Computed values

Calculations on AlB4N5 (space group I-4) (at 8 GPa) with HSE06+BSE yield a RI at 589 nm (incl. excitons) of 2.143. Calculations on MnBi2 (space group Pnnm) with vdW-DF2 (remark: not the ground state; doubtful: it relaxed to a cell whose proportions differ from the given one's by over 8%) yield a volume of 31 A^3/atom. Calculations on CuSrP (space group P6_3/mmc) with hybrid DFT (HSE06) (remark: doubtful) yield a calculated E_g^dir of 1.226 eV. With rVV10, we obtain for Sn3ZnO4 (space group Pmm2) a volume of 18 A^3/atom.